Simulation summary

We ran HSE06 ΔSCF on a Si atom (bonded to 3 O at 1.61 to 1.62 Å and 1 B at 2.09 Å; bonded to the added B; 0.3 Å into the Si from the interface) at a Si dangling bond (backed by three Si, a model of the Pb1 centre) with B in place of the Si (charge 0; 1.1 Å into the Si from the interface) in a stack of SiO₂/Si(001) (remark: atoms' shifts narrowly missed their lab check; one small model of the interface; the frozen core made Si's shifts 12% too large in test molecules) and found that its Si 2p core-level shift relative to the same atom in the defect-free structure is -0.08 eV.